DFT results

## CH3N adsorbate on D0₂₃-type ZrAl3(110), Al termination
rev-vdW-DF2 results
minimum bond length from adsorbed-species nitrogen to surface aluminum: 1.88 Å
minimum bond length from adsorbed-species nitrogen to surface zirconium: 2.41 Å
d(C–H) in the adsorbate: 1.10 Å
d(C–N) in the adsorbate: 1.48 Å